Q: What does PBEsol give for the (111) Cu2Sb-type MnAlGe surface (P4/nmm)?
A: The E_vac − E_F is 4.36 eV.

Task: estimate the r2SCAN result for the (001) monoclinic Ca6Mg3Al surface (P2_1/m).
Answer: E_vac − E_F 2.99 eV

Task: estimate the PBEsol result for the (332) tetragonal Co2Be surface (I4/mcm).
Answer: E_vac − E_F 4.71 eV

Task: estimate the r2SCAN result for the (11-20) surface of D019 Fe3Ga (P63/mmc).
Answer: E_vac − E_F 4.17 eV

Q: What does r2SCAN give for the (010) monoclinic TaV5C3 surface (C2/m)?
A: The E_vac − E_F is 3.46 eV.

Q: What does r2SCAN give for the (310) monoclinic Ru4O9 surface (C2/c)?
A: The E_vac − E_F is 6.48 eV.

Task: estimate the r2SCAN result for the (110) orthorhombic MnCo5Al6 surface (Cmmm).
Answer: E_vac − E_F 4.20 eV

Q: What does r2SCAN give for the (131) orthorhombic Mn2Co3Al surface (Cmmm)?
A: The E_vac − E_F is 4.60 eV.